DFT results

Q: What does LAK on r²SCAN geometries give for the 24 Zn atoms in non-crystalline InGaZnO₄ formed by cooling at 270 kelvin per picosecond (undefected host, quenched structure no. 6) (remark: such values missed their lab check; a learned potential made the glass)?
A: The average absolute nuclear quadrupole coupling constant C_Q of ⁶⁷Zn across all sites is 25.2 MHz, the average magnitude of C_Q(⁶⁷Zn) for the 19 Zn atoms bonded to 4 O is 24.5 MHz and the average magnitude of C_Q(⁶⁷Zn) for the 4 Zn atoms bonded to 5 O is 22.4 MHz.